cyclo[C(CH(CH3)2)CH2CH2CH(CH3)CH2CH2]* → cyclo[C(CH(CH3)2)CH2CH2CH(CH3)CH2CH]* + H* on Ru(10-11) / harmonic transition-state theory on RPBE//rev-vdW-DF2 / log10(k_f/s⁻¹) at 200 °C: 11.9 / log10(k_f/s⁻¹) at 300 °C: 12.2 / log10(k_f/s⁻¹) at 400 °C: 12.3 / common logarithm of the rate constant of the back reaction in s⁻¹ per site, at 300 °C and unit coverages: 7.5
reaction MoCpN(CO)* → MoCp(CO)* + N* on Mo(110) / harmonic transition-state theory on optB88-vdW//rev-vdW-DF2 (remark: the same calculation in rev-vdW-DF2 missed its lab check on barriers) / log10(k_f/s⁻¹) at 200 °C: 4.5 / log10(k_f/s⁻¹) at 300 °C: 6.1 / log10(k_f/s⁻¹) at 400 °C: 7.1